First-principles data

The (11-20) facet of Ti2CeO6 (space group P-31m, #162) (5.1 Å film) was studied in MGGAC, where its ionization potential equals 7.39 eV.
A neutral As-on-In antisite (site 5 of 5) in In5AlAs6 (space group P3m1) (36-atom cell, from the pure elements) was studied in DFT (LDA) (remark: doubtful: it includes the strain energy of another functional's geometry), where its formation energy equals 1.65 eV.